Relaxed structures from a DFT study of Ge on As's site at the As core of the 90° Shockley partial in GaAs (F-43m)

They can include metastable forms and reference structures, such as a clean host or a free molecule. Learned potentials proposed many of the starting structures, and made any amorphous part.

The defect in the dipole's cell (As287Ga288Ge, charge -1), relaxed in r2SCAN:
576
Lattice="19.6274 -19.6999 0.0151 21.968 19.6999 -0.0305 0 0 16.0337" pbc="T T T"
Ga 22.72 -15.996 0.01
As 22.622 -13.538 0.007
Ga 17.997 -12.71 0.011
As 10.98 -10.249 0.022
As 17.97 -10.248 0.007
Ga 20.288 -9.433 0.006
As 20.326 -6.974 0.006
As 27.203 -6.989 -0.001
Ga 29.506 -6.197 0.017
Ga 8.596 -6.113 0.017
Ga 15.703 -6.137 0
Ga 22.643 -6.15 0.002
As 8.502 -3.657 0.017
As 22.767 -3.69 0
As 29.566 -3.742 0.011
Ga 3.808 -2.864 0.014
Ga 18.192 -2.867 0
As 18.535 -0.423 0
Ga 1.102 0.416 0.022
As 35.449 2.834 -0.01
As 21.141 2.871 -0.005
As 14.359 2.999 -0.01
Ga 30.612 3.607 0.045
Ga 16.641 3.749 -0.001
Ga 23.473 3.706 -0.008
Ga 37.749 3.707 -0.007
As 30.595 6.107 0.04
As 16.711 6.184 0.005
As 23.586 6.162 -0.003
Ga 19.005 6.989 -0.003
Ga 25.92 6.973 -0.002
Ga 32.933 6.956 -0.011
As 12.133 9.408 -0.014
As 19.024 9.436 0.002
As 25.95 9.436 -0.002
Ga 14.429 10.203 0.025
Ga 21.322 10.264 -0.007
Ga 28.276 10.263 0.009
As 21.28 12.719 -0.01
As 28.246 12.728 -0.007
Ga 16.687 13.461 -0.008
Ga 23.583 13.544 -0.013
As 23.471 15.999 -0.022
Ga 18.844 16.801 -0.02
As 3.444 -0.414 0.078
Ga 7.907 0.398 0.057
As 14.403 12.64 0.068
Ga 31.877 -3.011 0.222
Ga 13.888 0.617 0.269
As 32.439 -0.632 0.722
Ga 11.644 0.608 1.301
As 34.727 -0.624 1.744
Ga 12.178 -6.047 1.943
As 12.241 -3.565 1.851
As 28.8 -0.47 1.945
Ga 24.331 0.428 1.93
As 10.969 2.93 1.894
Ga 8.703 7.01 1.944
As 16.987 -16.815 2.013
Ga 19.287 -15.985 2.018
As 19.17 -13.532 2.012
As 26.045 -13.506 1.988
Ga 14.465 -12.748 2.012
Ga 21.475 -12.714 2.009
As 14.465 -10.262 2.008
As 21.44 -10.259 2.007
As 28.306 -10.259 1.988
Ga 30.615 -9.509 2
Ga 9.818 -9.386 2.028
Ga 16.799 -9.433 2.013
Ga 23.741 -9.431 2.006
As 30.606 -7.082 2.007
As 16.84 -6.964 2.018
As 23.771 -6.979 2.005
As 9.829 -6.893 2.017
Ga 19.177 -6.152 2.011
Ga 26.076 -6.171 2
As 5.023 -3.667 2.026
As 19.307 -3.691 2.016
As 26.17 -3.714 1.996
Ga 35.107 -3.04 2.01
Ga 21.645 -2.857 2.001
Ga 28.475 -2.924 2.01
Ga 14.685 -2.808 1.978
As 21.974 -0.409 1.984
Ga 17.502 0.41 2.031
Ga 39.267 0.432 1.97
As 4.237 2.873 1.998
As 17.716 2.868 2.003
As 24.63 2.875 1.99
Ga 34.148 3.561 1.996
Ga 20.019 3.697 2.002
Ga 27.005 3.668 1.991
Ga 6.491 3.753 1.96
Ga 13.211 3.818 1.968
As 27.091 6.14 2
As 34.097 6.069 1.988
As 13.27 6.237 2
As 20.13 6.153 2.002
Ga 15.575 6.982 2.009
Ga 22.439 6.986 2.001
Ga 29.441 6.953 2.036
As 15.582 9.417 2.025
As 22.473 9.445 2.001
As 29.461 9.441 2.018
Ga 17.871 10.238 2.008
Ga 24.79 10.271 2
As 17.832 12.684 2.007
As 24.761 12.733 1.995
Ga 20.115 13.524 1.996
Ga 27.079 13.572 2.001
As 20.002 15.977 1.983
Ga 22.282 16.817 1.981
As 21.954 19.273 1.986
Ga 32.893 -6.307 2.117
Ga 7.344 -2.79 2.063
As 15.211 -0.398 2.059
Ga 4.646 0.424 2.065
As 31.698 2.778 2.141
As 32.857 -3.881 2.242
As 7.029 -0.337 2.202
Ga 31.052 0.399 2.447
As 11.755 -0.36 3.632
Ga 11.191 -2.749 3.912
As 38.073 -0.43 3.915
Ga 27.654 0.409 3.898
Ga 35.686 0.413 3.877
Ga 9.858 3.8 3.923
As 9.846 6.232 3.94
As 20.442 -16.823 4.019
Ga 22.732 -15.995 4.022
As 15.674 -13.544 4.013
As 22.618 -13.544 4.014
Ga 17.996 -12.72 4.013
Ga 24.909 -12.721 4.007
As 10.981 -10.263 4.025
As 17.97 -10.26 4.012
As 24.865 -10.275 4.007
Ga 27.161 -9.477 3.997
Ga 13.303 -9.389 4.004
Ga 20.289 -9.441 4.011
As 20.328 -6.983 4.01
As 27.159 -7.044 4.004
As 13.323 -6.898 3.982
Ga 29.469 -6.332 4.01
Ga 22.641 -6.152 4.006
Ga 15.68 -6.109 4.02
Ga 8.674 -5.998 4.027
As 29.461 -3.917 3.999
As 36.237 -3.772 4.034
As 22.763 -3.697 4.002
As 15.778 -3.642 4.029
As 8.699 -3.49 4.031
Ga 3.783 -2.875 4.019
Ga 25.078 -2.872 3.996
Ga 18.161 -2.849 4.017
As 3.441 -0.421 4.018
As 25.352 -0.42 3.971
Ga 1.123 0.421 3.995
Ga 14.053 0.395 4.046
Ga 20.873 0.42 4.022
As 28.15 2.833 4.022
As 14.284 2.869 3.955
As 21.151 2.872 4.004
As 35.414 2.856 3.991
As 7.574 2.998 3.989
Ga 16.579 3.681 4.001
Ga 23.483 3.703 3.996
Ga 37.75 3.696 3.977
As 16.682 6.136 4.011
As 23.597 6.165 4.001
Ga 32.941 6.94 4.003
Ga 12.136 7.016 4.002
Ga 18.982 6.959 4.005
Ga 25.93 6.987 4
As 12.129 9.442 4.009
As 19.012 9.411 4.007
As 25.971 9.459 4.001
Ga 14.44 10.19 4.039
Ga 21.309 10.25 4.004
Ga 28.302 10.308 4.011
As 21.271 12.706 4
As 28.305 12.792 4.001
Ga 16.689 13.479 4.02
Ga 23.572 13.533 3.996
As 23.454 15.987 3.987
Ga 18.849 16.819 3.981
As 18.524 -0.406 4.075
Ga 30.58 3.607 4.134
As 30.595 6.098 4.071
As 14.424 12.617 4.081
Ga 31.671 -3.043 4.242
Ga 8.069 0.609 4.288
As 31.155 -0.639 4.77
Ga 10.307 0.599 5.326
As 28.852 -0.621 5.762
As 34.777 -0.481 5.929
Ga 39.246 0.419 5.929
As 10.94 2.922 5.904
As 16.958 -16.824 6.016
Ga 19.27 -15.997 6.02
As 19.159 -13.541 6.021
As 26.044 -13.504 6.025
Ga 14.506 -12.705 6.018
Ga 21.467 -12.724 6.02
As 21.431 -10.267 6.018
As 28.309 -10.26 6.001
As 14.483 -10.235 6.006
Ga 30.61 -9.484 6.029
Ga 9.819 -9.394 6.03
Ga 16.814 -9.425 6.015
Ga 23.732 -9.443 6.01
As 30.603 -7.055 6.038
As 16.854 -6.964 6.009
As 23.756 -6.993 6.012
As 9.828 -6.901 6.028
Ga 19.187 -6.152 6.012
Ga 26.061 -6.201 6.01
Ga 12.174 -6.052 6.007
As 26.129 -3.756 6.01
As 4.997 -3.696 6.015
As 19.318 -3.697 6.008
As 12.228 -3.564 6.005
Ga 28.428 -3.025 5.985
Ga 21.654 -2.863 6.008
Ga 35.077 -2.944 6.019
Ga 7.305 -2.809 6.014
As 21.99 -0.417 6.016
Ga 24.309 0.439 5.996
As 4.235 2.878 6.013
As 17.692 2.863 6.011
As 24.619 2.884 6.007
Ga 13.23 3.711 5.969
Ga 20.009 3.686 6.004
Ga 26.98 3.697 6
Ga 34.237 3.685 6.037
Ga 6.499 3.756 6.018
As 20.123 6.145 6.009
As 13.257 6.161 5.99
As 27.079 6.16 6.013
As 34.152 6.15 6.01
Ga 8.709 7.001 5.962
Ga 15.555 6.955 6.017
Ga 22.435 6.975 6.004
Ga 29.426 6.972 6.048
As 15.576 9.396 6.039
As 22.469 9.434 6.006
As 29.456 9.452 6.022
Ga 17.869 10.218 6.012
Ga 24.785 10.258 6.005
As 17.84 12.664 6.012
As 24.751 12.717 5.999
Ga 20.116 13.529 6.003
Ga 27.066 13.551 5.998
As 20.004 15.986 5.99
Ga 22.286 16.826 5.99
As 21.972 19.286 5.966
Ga 32.9 -6.292 6.093
Ga 14.64 -2.781 6.056
As 6.748 -0.399 6.094
Ga 4.468 0.414 6.055
Ga 17.325 0.418 6.071
As 32.866 -3.86 6.173
As 14.931 -0.331 6.197
As 31.909 2.822 6.154
Ga 32.548 0.44 6.464
As 10.198 -0.386 7.636
Ga 10.814 -2.773 7.912
As 25.508 -0.419 7.938
Ga 27.904 0.42 7.9
Ga 35.925 0.391 7.888
Ga 9.873 3.77 7.925
As 20.433 -16.825 8.026
Ga 22.723 -15.996 8.026
As 15.677 -13.532 8.028
As 22.623 -13.539 8.023
Ga 17.998 -12.711 8.028
Ga 24.905 -12.679 8.016
As 10.98 -10.253 8.039
As 17.968 -10.25 8.025
As 24.878 -10.235 8.016
Ga 13.312 -9.417 8.015
Ga 20.288 -9.434 8.022
Ga 27.183 -9.437 8.005
As 20.324 -6.975 8.022
As 27.202 -6.99 8.016
As 13.354 -6.942 7.99
Ga 22.642 -6.151 8.019
Ga 29.506 -6.199 8.035
Ga 8.595 -6.114 8.033
Ga 15.703 -6.139 8.017
As 36.226 -3.795 8.007
As 8.502 -3.657 8.033
As 15.832 -3.683 8.011
As 22.765 -3.691 8.017
As 29.563 -3.743 8.03
Ga 3.808 -2.863 8.032
Ga 18.191 -2.868 8.017
Ga 25.085 -2.86 8.01
As 18.535 -0.424 8.016
As 38.223 -0.437 7.967
Ga 1.103 0.416 8.039
Ga 20.855 0.421 8
As 35.443 2.827 8.024
As 7.629 2.879 7.999
As 21.138 2.87 8.01
As 28.185 2.86 7.983
As 14.358 2.999 8.007
Ga 16.64 3.748 8.016
Ga 23.468 3.707 8.008
Ga 37.754 3.708 8.006
As 30.601 6.105 8.048
As 9.84 6.204 7.961
As 16.711 6.183 8.022
As 23.583 6.163 8.013
Ga 12.138 6.978 7.992
Ga 19.005 6.989 8.015
Ga 25.916 6.976 8.02
Ga 32.939 6.953 8.021
As 12.133 9.408 8.003
As 19.024 9.435 8.02
As 25.948 9.438 8.014
Ga 14.43 10.202 8.042
Ga 21.321 10.264 8.011
Ga 28.274 10.265 8.027
As 21.281 12.719 8.008
As 28.246 12.729 8.01
Ga 16.687 13.463 8.009
Ga 23.583 13.544 8.005
As 23.472 15.999 7.996
Ga 18.846 16.8 7.998
As 3.445 -0.413 8.095
Ga 7.907 0.398 8.074
Ga 30.594 3.615 8.104
As 14.404 12.639 8.085
Ga 31.875 -3.014 8.233
Ga 13.888 0.617 8.285
As 32.427 -0.626 8.745
Ga 11.643 0.608 9.318
As 34.72 -0.614 9.767
As 12.241 -3.565 9.867
Ga 24.329 0.428 9.95
As 10.969 2.93 9.911
As 16.986 -16.815 10.027
Ga 19.287 -15.985 10.031
As 19.17 -13.532 10.029
As 26.045 -13.506 10.005
Ga 14.465 -12.748 10.036
Ga 21.474 -12.715 10.026
As 14.465 -10.262 10.027
As 21.439 -10.259 10.023
As 28.305 -10.259 10.005
Ga 30.615 -9.509 10.017
Ga 9.817 -9.387 10.048
Ga 16.799 -9.433 10.032
Ga 23.741 -9.432 10.023
As 30.605 -7.083 10.024
As 16.84 -6.964 10.035
As 23.77 -6.98 10.021
As 9.829 -6.893 10.032
Ga 19.177 -6.152 10.028
Ga 26.075 -6.172 10.017
Ga 12.178 -6.047 9.959
As 5.023 -3.667 10.043
As 19.307 -3.692 10.033
As 26.168 -3.716 10.014
Ga 35.103 -3.033 10.027
Ga 21.644 -2.857 10.018
Ga 28.473 -2.927 10.031
Ga 14.685 -2.808 9.995
As 28.796 -0.473 9.966
As 21.973 -0.41 10
Ga 17.502 0.41 10.047
Ga 39.268 0.432 9.991
As 4.237 2.873 10.016
As 17.716 2.867 10.02
As 24.63 2.875 9.999
Ga 34.145 3.561 10.036
Ga 20.019 3.697 10.02
Ga 27.004 3.668 10.017
Ga 6.491 3.753 9.977
Ga 13.211 3.818 9.985
As 27.091 6.14 10.015
As 34.098 6.07 10.017
As 13.27 6.237 10.018
As 20.129 6.152 10.019
Ga 8.703 7.01 9.961
Ga 15.575 6.982 10.027
Ga 22.439 6.986 10.019
As 15.581 9.417 10.043
As 22.474 9.445 10.018
As 29.462 9.436 10.028
Ga 17.871 10.238 10.025
Ga 24.79 10.271 10.018
As 17.831 12.685 10.024
As 24.761 12.733 10.013
Ga 20.115 13.524 10.013
Ga 27.079 13.572 10.018
As 20.003 15.977 10.002
Ga 22.282 16.817 9.998
As 21.955 19.273 10.002
Ga 32.891 -6.305 10.131
Ga 7.344 -2.79 10.08
As 15.211 -0.398 10.076
Ga 4.646 0.424 10.082
Ga 29.444 6.947 10.065
As 7.03 -0.337 10.219
As 31.696 2.783 10.153
As 32.854 -3.878 10.255
Ga 31.041 0.403 10.484
As 11.755 -0.36 11.649
Ga 11.191 -2.749 11.929
As 38.071 -0.429 11.933
Ga 27.651 0.419 11.918
Ga 35.685 0.423 11.917
Ga 9.857 3.8 11.94
As 20.438 -16.823 12.035
Ga 22.729 -15.995 12.038
As 15.675 -13.542 12.034
As 22.617 -13.544 12.031
Ga 17.995 -12.718 12.031
Ga 24.908 -12.723 12.024
As 10.981 -10.26 12.042
As 17.972 -10.258 12.03
As 24.864 -10.277 12.024
Ga 27.158 -9.48 12.014
Ga 13.302 -9.385 12.022
Ga 20.29 -9.44 12.027
As 20.329 -6.982 12.027
As 27.156 -7.048 12.021
As 13.324 -6.895 11.999
Ga 29.464 -6.336 12.028
Ga 22.642 -6.152 12.023
Ga 15.681 -6.107 12.037
Ga 8.674 -5.999 12.044
As 29.457 -3.925 12.017
As 36.235 -3.772 12.049
As 22.763 -3.697 12.019
As 15.779 -3.64 12.046
As 8.699 -3.49 12.047
Ga 3.782 -2.876 12.036
Ga 25.078 -2.872 12.015
Ga 18.162 -2.848 12.034
As 3.441 -0.421 12.034
As 25.352 -0.42 11.989
Ga 1.123 0.422 12.012
Ga 20.874 0.421 12.039
As 28.15 2.836 12.027
As 14.284 2.869 11.973
As 21.154 2.872 12.019
As 35.42 2.865 12.024
As 7.573 2.998 12.006
Ga 16.58 3.682 12.018
Ga 23.487 3.702 12.012
Ga 37.747 3.696 11.99
As 16.682 6.136 12.028
As 9.845 6.232 11.957
As 23.599 6.164 12.017
Ga 32.933 6.942 12.035
Ga 12.136 7.016 12.019
Ga 18.982 6.959 12.022
Ga 25.934 6.985 12.02
As 12.128 9.442 12.026
As 19.012 9.411 12.024
As 25.972 9.457 12.017
Ga 21.31 10.25 12.022
Ga 28.305 10.303 12.027
As 21.271 12.705 12.017
As 28.307 12.788 12.016
Ga 16.687 13.481 12.035
Ga 23.572 13.533 12.014
As 23.454 15.987 12.004
Ga 18.847 16.82 11.998
As 18.525 -0.406 12.092
Ga 14.054 0.395 12.063
As 30.593 6.085 12.08
Ga 14.438 10.193 12.055
As 14.421 12.621 12.097
Ga 30.601 3.58 12.204
Ga 31.664 -3.041 12.252
Ga 8.069 0.609 12.305
As 31.178 -0.65 12.788
Ga 10.307 0.599 13.343
As 28.864 -0.617 13.771
Ga 39.245 0.422 13.947
As 10.94 2.922 13.921
As 16.956 -16.822 14.033
Ga 19.266 -15.998 14.037
As 19.159 -13.54 14.039
As 26.043 -13.504 14.042
Ga 14.505 -12.689 14.035
Ga 21.466 -12.724 14.037
As 21.431 -10.267 14.035
As 28.308 -10.261 14.018
As 14.49 -10.222 14.022
Ga 30.609 -9.483 14.046
Ga 9.818 -9.391 14.046
Ga 16.818 -9.416 14.032
Ga 23.732 -9.443 14.027
As 16.858 -6.958 14.026
As 23.756 -6.993 14.029
As 9.828 -6.898 14.045
Ga 26.061 -6.2 14.027
Ga 19.19 -6.148 14.029
Ga 12.175 -6.05 14.024
As 26.132 -3.754 14.027
As 4.998 -3.697 14.031
As 19.32 -3.694 14.025
As 12.229 -3.562 14.021
Ga 28.431 -3.017 14
Ga 21.655 -2.861 14.026
Ga 35.078 -2.942 14.036
Ga 7.305 -2.809 14.03
As 34.763 -0.494 13.951
As 21.991 -0.416 14.034
Ga 24.311 0.441 14.014
As 4.233 2.877 14.03
As 17.695 2.864 14.028
As 24.621 2.884 14.024
Ga 13.23 3.711 13.986
Ga 20.013 3.686 14.02
Ga 26.985 3.69 14.015
Ga 6.497 3.755 14.035
As 20.124 6.145 14.025
As 13.256 6.161 14.007
As 27.085 6.157 14.029
As 34.168 6.162 14.027
Ga 8.708 7.001 13.979
Ga 15.555 6.956 14.034
Ga 22.437 6.974 14.02
As 22.471 9.433 14.023
As 29.458 9.45 14.038
Ga 17.869 10.219 14.028
Ga 24.787 10.256 14.021
As 17.838 12.664 14.027
As 24.751 12.716 14.016
Ga 20.115 13.529 14.019
Ga 27.067 13.549 14.013
As 20.003 15.987 14.007
Ga 22.285 16.827 14.007
As 21.971 19.286 13.983
As 30.603 -7.055 14.055
Ga 32.898 -6.286 14.11
Ga 14.641 -2.78 14.073
As 6.748 -0.4 14.111
Ga 4.467 0.414 14.072
Ga 17.325 0.419 14.088
Ga 34.174 3.686 14.052
Ga 29.436 6.968 14.062
As 15.575 9.397 14.055
As 32.864 -3.857 14.188
As 14.931 -0.33 14.213
Ge 31.897 2.834 14.17
Ga 32.553 0.501 14.481
As 10.197 -0.386 15.652
Ga 10.814 -2.773 15.929
Ga 27.91 0.432 15.909
Ga 35.92 0.398 15.895
Ga 9.872 3.77 15.941
As 20.43 -16.824 16.044
As 15.679 -13.531 16.041
Ga 24.904 -12.679 16.033
As 24.878 -10.235 16.033
Ga 13.312 -9.413 16.03
Ga 27.182 -9.436 16.021
As 13.355 -6.939 16.007
As 36.226 -3.8 16.022
As 15.832 -3.681 16.028
Ga 25.087 -2.857 16.025
As 25.514 -0.418 15.955
As 38.219 -0.436 15.983
Ga 20.857 0.422 16.017
As 7.628 2.879 16.015
As 28.185 2.868 16.008
As 9.84 6.204 15.978
Ga 12.138 6.978 16.009
